First-principles data

Sr₃Zn₂Al₄ (C2/m) by DFT-r2SCAN -> states at the Fermi level per eV per atom of its element (Sr 4d) 0.38, states at the Fermi level per eV per atom of its element (Zn 3d) 0.009, states at the Fermi level per eV per atom of its element (Al 3p) 0.42
Ba₄Ag₆F₁₉ (I23) by DFT-r2SCAN -> states at the Fermi level per eV per atom of its element (Ag 4d) 0.68, states at the Fermi level per eV per atom of its element (Ba 5d) 0.014, states at the Fermi level per eV per atom of its element (F 2p) 0.13